Computed values

When a vanadium-for-Hf substitution in hafnia in Pca2_1 is calculated with DD-RSH-CAM, the distance from the V atom to its nearest neighbour, O (charge -2) is 2.10 Å, the displacement of the V atom from the lattice site (charge -2) is 0.22 Å, the distance from the V atom to its nearest neighbour, O (charge -3) is 2.10 Å and the displacement of the V atom from the lattice site (charge -3) is 0.22 Å. When a vanadium-for-La substitution in hexagonal lanthana is calculated with DD-RSH-CAM, the distance from the V atom to its nearest neighbour, O (charge -1) is 2.06 Å, the displacement of the V atom from the lattice site (charge -1) is 0.08 Å, the distance from the V atom to its nearest neighbour, O (charge -2) is 2.08 Å, the displacement of the V atom from the lattice site (charge -2) is 1.04 Å, the distance from the V atom to its nearest neighbour, O (charge -3) is 2.08 Å and the displacement of the V atom from the lattice site (charge -3) is 1.04 Å. When a vanadium-for-Ti substitution in rutile titania is calculated with hybrid DFT (HSE06), the distance from the V atom to its nearest neighbour, O (charge -3) is 1.99 Å and the displacement of the V atom from the lattice site (charge -3) is 0.00 Å. When a vanadium-for-Si substitution in sinoite (disilicon dinitride oxide) is calculated with hybrid DFT (HSE06), the distance from the V atom to its nearest neighbour, O (charge +1) is 1.71 Å, the displacement of the V atom from the lattice site (charge +1) is 0.03 Å, the distance from the V atom to its nearest neighbour, O (charge 0) is 1.75 Å, the displacement of the V atom from the lattice site (charge 0) is 0.10 Å, the distance from the V atom to its nearest neighbour, O (charge -1) is 1.80 Å and the displacement of the V atom from the lattice site (charge -1) is 0.18 Å. When vanadium (V, which isn't a vacancy) on Zn's site in wurtzite ZnO in P63mc is calculated with hybrid DFT (HSE06), the distance from the V atom to its nearest neighbour, O (charge +3) is 1.71 Å, the displacement of the V atom from the lattice site (charge +3) is 0.01 Å, the distance from the V atom to its nearest neighbour, O (charge +2) is 1.80 Å, the displacement of the V atom from the lattice site (charge +2) is 0.02 Å, the distance from the V atom to its nearest neighbour, O (charge +1) is 1.89 Å and the displacement of the V atom from the lattice site (charge +1) is 0.03 Å. We ran DD-RSH-CAM on a vanadium-for-Mg substitution in rock-salt magnesia and found that its distance from the V atom to its nearest neighbour, O (charge 0) is 2.14 Å and its displacement of the V atom from the lattice site (charge 0) is 0.00 Å. When a vanadium-for-Al substitution in α-aluminum oxide in R-3c is calculated with hybrid DFT (HSE06), the distance from the V atom to its nearest neighbour, O (charge +2) is 1.75 Å, the displacement of the V atom from the lattice site (charge +2) is 0.02 Å, the distance from the V atom to its nearest neighbour, O (charge +1) is 1.79 Å, the displacement of the V atom from the lattice site (charge +1) is 0.04 Å, the distance from the V atom to its nearest neighbour, O (charge 0) is 1.93 Å and the displacement of the V atom from the lattice site (charge 0) is 0.01 Å. When vanadium (V, which isn't a vacancy) on Ga's site in ZnInGaO4 in R3m is calculated with hybrid DFT (HSE06), the distance from the V atom to its nearest neighbour, O (charge +2) is 1.75 Å, the displacement of the V atom from the lattice site (charge +2) is 0.03 Å, the distance from the V atom to its nearest neighbour, O (charge +1) is 1.76 Å, the displacement of the V atom from the lattice site (charge +1) is 0.06 Å, the distance from the V atom to its nearest neighbour, O (charge 0) is 1.92 Å and the displacement of the V atom from the lattice site (charge 0) is 0.05 Å.